Calculations on WOF4(ads) → WOF3(ads) + F(ads) on the W(110) surface with harmonic transition-state theory on r2SCAN+rVV10//rev-vdW-DF2 (remark: the same calculation in rev-vdW-DF2 missed its lab check on barriers) yield a log10 k_fwd (s⁻¹) at 200 °C of 11.0, a log10 k_fwd (s⁻¹) at 300 °C of 11.4, a log10 k_fwd (s⁻¹) at 400 °C of 11.6, a log10 of the reverse reaction rate per site in s⁻¹ at unit coverages and 300 °C of 4.1 and a log10 γ at 300 °C, γ = reaction probability per gas-surface collision of 0.0. Calculations on gaseous Si(nPr)F2 (name: difluoro(propyl)silicon) with ωB97M-V//ωB97X-D3(BJ) yield a cation relaxation energy (E_relaxed − E_neutral geometry) of -1.40 eV and an energy change of the anion on relaxation from the neutral geometry of -0.72 eV. Calculations on the reaction [C4H10N]* + Hf(NMe2)4 → NMe2* + [C4H10N]Hf(NMe2)3 (Hf(NMe2)4 = tetrakis(dimethylamido)hafnium) at a full inhibitor layer of butylamine (bound by BuNH2 + OH* → C4H10N* + H2O; 4.2 per nm²), less one molecule per cell, on amorphous HfO2 with 6.7×10¹⁴ OH/cm² (surface cell area 1.19 nm², p = 10 Pa) with transition-state theory on ωB97M-V//r2SCAN+rVV10 (remark: not checked against measurements; from a constrained structure, not a true saddle; in the adsorbed product the ligand only bridges to the surface; one patch of a glass that a learned potential made; the constraint may raise the top; the products lie above the transition state; with estimated vibrations) yield a base-10 logarithm of the per-site net rate in s⁻¹ at 150 °C, assuming no competing reactions of -5.4, a base-10 logarithm of the per-site net rate in s⁻¹ at 250 °C, assuming no competing reactions of -5.8 and a base-10 logarithm of the per-site net rate in s⁻¹ at 350 °C, assuming no competing reactions of -6.1. Calculations on an O atom (bonded to C, and to Ir of the surface; accepting an H bond from O) of intact adsorbed hexafluoroacetylacetone (enol) on clean Ir(111) surface (adsorbed at a surface density of 0.98 × 10¹⁴ per cm²) with PBEsol ΔSCF on r2SCAN+rVV10 geometries (remark: not checked against measurements) yield a core-level O 1s binding-energy shift (relative to O bonded to C in gaseous Hhfac, after adding the adsorbate-free surface's work function) of -2.67 eV. Calculations on the gas-phase dissociative ionization e⁻ + hfac → CF3CCHC(O)CF3 + O⁺ + 2 e⁻ (parent molecule: the neutral radical of the hexafluoroacetylacetonato ligand) with B2GP-PLYP-D3(BJ)//ωB97X-D3(BJ) (remark: not checked against measurements) yield a thermodynamic energy threshold E_thr at 0 K of 18.85 eV. With HSE06-D3(BJ)//r2SCAN+rVV10, we obtain for the reaction In* + 3 F* + 2 CH4(g) → In vacancy + InF(CH3)2(g) + 2 HF(g) at a top In atom (originally bonded to 3 O and 3 F) on fluorinated bixbyite In2O3(111), with 3.4 F per nm² (1.78 nm² cell) (remark: r2SCAN+rVV10 missed its lab check on which materials etch) a total reaction energy per atom removed of 7.26 eV. With RPBE, we obtain for Si at the Σ9 (114)[1-10] symmetric tilt grain boundary in bcc Mo (1.19 solute atoms per nm²) (remark: the same calculation in r2SCAN missed its lab check) a ΔE_seg of the lowest-energy segregation site vs. the most stable bulk Mo site (negative = favourable) of -1.18 eV. Calculations on interstitial H in MoN (space group Pnma) (another low site, H next to 1 N, 1.08 Å from the nearest ideal N site) with r²SCAN yield a lowest of the three local vibrational mode energies of H (host atoms fixed) of 85 meV, an intermediate ħω of the three localized H modes in a rigid host lattice of 106 meV and an energy of the highest of the three local vibrational modes of H in a frozen host lattice of 328 meV. With transition-state theory on ωB97M-V//PBE0-D3(BJ), we obtain for the gas-phase reaction Ta(tBu)Cl4 → TaHCl4 + Me2C=CH2 (remark: not checked against measurements) a log10(k∞/s⁻¹) at 200 °C of 2.2, a log10(k∞/s⁻¹) at 300 °C of 4.0 and a log10(k∞/s⁻¹) at 400 °C of 5.3. With r2SCAN-D4/SMD//B3LYP-D4 with 12 explicit outer waters, we obtain for the aqueous half-reaction [VO3Cl]²⁻ + H2O + H⁺ + e⁻ ⇌ [VOCl(OH)3]²⁻ (remark: the method's mean absolute error on like measurements is 0.30 V) a standard-state reduction potential referenced to SHE of -0.05 V. Calculations on silicon incorporated on the aluminum sublattice (SiAl) in alpha-Al2O3 (space group #167) (minimum-energy configuration at every charge state) with r²SCAN (remark: not checked against measurements) yield a lowest eigenvalue of the elastic dipole tensor in charge state -1, with the Fermi level at the VBM (positive for lattice expansion) of 5.3 eV, an intermediate principal value of the force dipole tensor (elastic dipole, positive for dilation of the crystal) in the -1 charge state, EF at the valence band top of 20.0 eV and a maximum principal elastic dipole, charge -1, EF − E_VBM = 0 (positive for expansion) of 20.0 eV. With LDA, we obtain for Ti-substituted Pca2₁ Hf0.5Zr0.5O2, 6.25% of cation sites ((111) film, 0% biaxial strain, Hf15Zr15Ti2O64 SQS cell, homogeneous polarization switching via the tetragonal phase) (remark: the same calculation in r2SCAN+rVV10 missed its lab check; real films switch at far lower fields) an intrinsic coercive field from the maximum slope of the switching path, forward of 14.0 MV/cm and a backward intrinsic coercive field (maximum-slope estimate from the switching path) of 13.9 MV/cm. Calculations on Al–ligand bond cleavage in Al(N(CH3)3)* to give Al* + N(CH3)3* on Ru(0001) with RPBE//rev-vdW-DF2 (remark: this method puts whole depositions too far uphill) yield a ΔrE for separately adsorbed species of 0.93 eV. Calculations on the aqueous equilibrium C5H11NO2S ⇌ C5H10NO2S⁻ + H⁺ (ligand, in any protonation state: L-methioninate) with PBE0-D3(BJ)/SMD//B3LYP-D4 with 12 explicit outer waters (remark: the method's mean absolute error on like measurements is 1.6 log units) yield a pKa (25 °C) of 8.7. With ωB97M(2)//PBE0-D3(BJ), we obtain for the gas-phase reaction Cu(dmap)2 → Cu(CH3N(CH2)CH2CH(CH3)O) + Hdmap (Hdmap: 1-dimethylamino-2-propanol, dmap: 1-dimethylamino-2-propoxide) (remark: the same calculation in ωB97M-V missed its lab check on main-group barriers; the saddle lies below the separated products) an enthalpy of activation at 298 K for a single step of 191.4 kJ/mol. Calculations on an O atom (neighbours In at 2.06 Å (which has 5 O), In at 2.06 Å (5 O), In at 2.11 Å (5 O)) in amorphous InGaZnO_x (In/Ga/Zn molar ratio 1/2/1) (no defects, quench #1, broadening = 1 eV, energy calibrated to expt. ZnO peak) with LAK with a full core hole on r2SCAN geometries (remark: not checked against measurements; a learned potential made the glass) yield an O K-edge absorption cross section at the 1st of 5 peaks of 1.23 Mb, an O K-edge absorption cross section at the 2nd of 5 peaks of 0.60 Mb, an oxygen K-edge X-ray absorption cross section at peak 3 of 5 of 0.56 Mb, a peak absorption cross section σ_peak at the oxygen K edge (4th peak out of 5) of 0.56 Mb and a peak absorption cross section σ_peak at the oxygen K edge (5th peak out of 5) of 0.55 Mb. Calculations on MeOH adsorbed on a free monolayer of MoS2, with one top S in 16 missing (intact molecule, surface coverage 0.72 nm^-2) with r2SCAN+rVV10 yield a net Bader charge of the adsorbate of -0.01 e and an adsorbate-induced shift of the vacuum level of -0.25 eV. Calculations on a Ga atom (neighbours O at 1.84, 1.86 and 1.86 Å; nearest metal Ga at 2.90 Å; 1.81 Å from the defect) with the most spin in its sphere at an O vacancy (charge +1; the missing O was bonded to 1 In and 2 Ga; nearest metals Ga at 1.5 Å, Ga at 1.8 Å, In at 2.2 Å, Ga at 3.4 Å and In at 3.4 Å) in amorphous In-Ga-Zn oxide (In:Ga:Zn = 1:4:1) with HSE06 on r2SCAN geometries (remark: a learned potential made the glass; this form is never the stable one in HSE06) yield a s-projected atomic spin population (PAW sphere) of 0.050 electrons, a p-projected spin density integrated over the atomic PAW sphere of 0.082 electrons and a d contribution to the atomic spin moment inside the PAW sphere of 0.018 electrons. With transition-state theory on optB88-vdW//r2SCAN+rVV10, we obtain for the reaction SiMe(NMe2)3 → C7H20N3Si* + H* (by C-H scission, with the H going to the surface's N; SiMe(NMe2)3 = tris(dimethylamino)(methyl)silane) on TiN (100), bare (surface cell area 1.16 nm², p = 10 Pa) (remark: r2SCAN+rVV10 missed its lab check on sticking probabilities; the product can fall back, so it assumes a further step that takes 1 s; with estimated vibrations) a base-10 logarithm of the per-site net rate in s⁻¹ at 150 °C, assuming no competing reactions of -15.8, a base-10 logarithm of the per-site net rate in s⁻¹ at 250 °C, assuming no competing reactions of -16.3, a base-10 logarithm of the per-site net rate in s⁻¹ at 350 °C, assuming no competing reactions of -16.6 and a base-10 logarithm of the per-site net rate in s⁻¹ at 450 °C, assuming no competing reactions of -16.9. With PBEsol + Boltzmann transport with a constant mean free path, we obtain for Zr5Ge3 (space group P63/mcm) (r2SCAN structure) (remark: not checked against measurements) a transverse ordinary magnetoresistance Δρ/ρ0 (three-axis mean, B × mean free path = 100 T·nm) of 1.9 %, a transverse ordinary magnetoresistance Δρ/ρ0 (three-axis mean, B × mean free path = 1000 T·nm) of 41 %, a relative resistivity change from orbital motion in a longitudinal magnetic field, averaged over three axes at Bℓ = 100 T nm of 0.77 % and a relative resistivity change from orbital motion in a longitudinal magnetic field, averaged over three axes at Bℓ = 1000 T nm of 13 %. With optB88-vdW//rev-vdW-DF2, we obtain for the reaction RhO(hfac)* → Rh(hfac)* + O* on Rh(111) (hfac: hexafluoroacetylacetonate) (remark: the same calculation in rev-vdW-DF2 missed its lab check) a forward activation barrier from the adsorbed reactant of 0.52 eV. Calculations on splitting of chemisorbed HN(CH3)2 into adsorbed N(CH3)2 and a hydrogen adatom on Si-terminated NbSi2(10-12) with RPBE//rev-vdW-DF2 (remark: not checked against measurements) yield a ΔrE for separately adsorbed species of -0.28 eV. With a collision-limit estimate on r2SCAN-D4//PBE0-D3(BJ), we obtain for the gas-phase reaction Hf(SiMe3)(NMe2)3 → Hf(NMe2)3 + SiMe3 (remark: not checked against measurements) a log10 of the upper-bound first-order rate constant (s⁻¹) in the high-pressure limit at 200 °C of -9.0, a log10 of the upper-bound first-order rate constant (s⁻¹) in the high-pressure limit at 300 °C of -4.0 and a log10 of the upper-bound first-order rate constant (s⁻¹) in the high-pressure limit at 400 °C of -0.4. Calculations on one impact of a neutral 5 eV Cl atom on clean Si(100)-p(2×2) with buckled dimers (θ = 0° from the surface normal, impact parameter b = 1.79 Å (Si, top layer) and 0.84 Å (Si, depth 1.4 Å), T_slab = 0 K, depth = 0 at the topmost host atom, negative above) with r2SCAN molecular dynamics (remark: one trajectory, not a mean) yield a rise in potential energy 1.3 fs into the simulation of -0.77 eV, a rise in potential energy 12.4 fs into the simulation of -1.28 eV, a rise in potential energy 22.9 fs into the simulation of -2.11 eV, a rise in potential energy 32.8 fs into the simulation of -2.77 eV, a rise in potential energy 43.2 fs into the simulation of -0.40 eV and a rise in potential energy 45 fs into the simulation of -0.25 eV.